Simulation summary

Q: What does PBEsol give for ordered Zr0.5Hf0.5S2 (R-3m, No. 166)?
A: The formation energy is -1.36 eV atom⁻¹.